Computed values

PbHfV₂O₈ (P-3m1) by HSE -> computed direct band gap 4.71 eV, computed energy gap including spin-orbit interaction 4.44 eV, computed lowest direct energy gap with spin–orbit effects 4.56 eV
Fe₆CoRu (R-3m) by r²SCAN -> formation energy -0.03 eV atom⁻¹
CuAg₈Ga₂ (C2/m) by r²SCAN -> volume-normalised absorption cross-section of a small spherical particle in water over 400–700 nm 20 μm²/μm³, volume-normalised absorption cross-section of a small spherical particle in water over 700–1350 nm 2.1 μm²/μm³
YMg₃Pd₂ (P6/mmm) by r²SCAN -> colour parameter L* 81, CIELAB red-green coordinate a* 7, CIELAB b* 14, CIELAB chroma 16